Calculated properties

r2SCAN predicts that Ge2NiY (Cmcm) has a largest Ge–ligand distance in the first coordination shell of 2.491 Å.
r2SCAN predicts that Bi2GeO5 (Cmc21) (+3% biaxial strain in the (001) plane) has a largest Ge–ligand distance in the first coordination shell of 1.802 Å and an ε⊥ (normal to the (001) plane) of -1.003 %.
r2SCAN+rVV10 predicts that γ-GeTe (Pnma) has a largest Ge–ligand distance in the first coordination shell of 3.160 Å.
HSE06 predicts that Ag2YGaGeO6 (C2) (at 1.5 GPa) has a largest Ge–ligand distance in the first coordination shell of 1.957 Å and a volume change of -1.521 %.
r2SCAN gives GeO4Sn (Cmmm) a largest Ge–ligand distance in the first coordination shell of 1.941 Å.
r2SCAN predicts that Ge2SeSnTe2 (Cm) (-0.75% [010] uniaxial strain) (remark: doubtful) has a largest Ge–ligand distance in the first coordination shell of 3.564 Å.
r2SCAN predicts that Al3GeSc2Si (P-1) (biaxially strained by +1.5% in the (001) plane) has a largest Ge–ligand distance in the first coordination shell of 2.943 Å and an ε⊥ (normal to the (001) plane) of -0.698 %.
r2SCAN gives GeNb (Immm) a largest Ge–ligand distance in the first coordination shell of 2.716 Å.
HSE06 gives GePdS (Pca21) (biaxially strained by +0.75% in the (010) plane) a largest Ge–ligand distance in the first coordination shell of 2.486 Å and an ε⊥ (normal to the (010) plane) of -0.364 %.
r2SCAN predicts that anticotunnite GeMg2 (biaxially strained by -0.8% in the (001) plane) has a largest Ge–ligand distance in the first coordination shell of 3.076 Å and an ε⊥ (normal to the (001) plane) of 0.337 %.
PBEsol gives Ge6PtS2Se5 (C2/m) (P = 2 GPa) a largest Ge–ligand distance in the first coordination shell of 2.919 Å and a volume change of -3.804 %.
r2SCAN gives Sn2Ge5Se3Te4 (Cm) (+3% biaxial strain in the (100) plane) a largest Ge–ligand distance in the first coordination shell of 3.746 Å.